Q: What does LDA give for the (100) surface of Ti2Ni2Sn (P42/mnm) (6.7 Å film)?
A: The computed band gap is 0.00 eV.

Task: estimate the r²SCAN result for orthorhombic Pb6 S2 Se1 Te3 (Pmmm).
Answer: computed band gap 0.49 eV

Q: What does r2SCAN+rVV10 give for Pt substituting for Ta in β-TaNO (P21/c) (1 in 8)?
A: The substitution energy is 9.02 eV.

Q: What does rev-vdW-DF2 give for tetragonal Mg1 Mo2 Si2(100) surface (P4/mbm) (13.2 Å thick)?
A: The work function is 4.25 eV.

Q: What does HSE06 give for rhombohedral B6 C1 (R-3m)?
A: The density of states within about 0.4 eV of the Fermi level is 0.083 states/eV per atom.

Q: What does PBEsol+D3(BJ) give for a two-dimensional (2D) nanosheet of monoclinic Ga6 Se1 Te5 (Cm) (layer count 2) (remark: doubtful)?
A: The ionization potential is 4.75 eV.

Q: What does SevenNet-l3i5 (machine-learned potential) give for tetragonal Au4 Nb1 (I4/m)?
A: The elastic constant C44 is 13.69 GPa, the Poisson's ratio (Hill average) is 0.451, the longitudinal speed of sound in a polycrystal is 3.224 km/s, the transverse speed of sound in a polycrystal is 0.967 km/s and the elastic Debye temperature is 125.3 K.

Q: What does MS-B86bl give for a neutral P-on-As antisite in tetragonal As1 In3 P1 Sb1 (P-4m2) (simulation box of 24 atoms)?
A: The computed gap between filled and empty levels is 0.000 eV.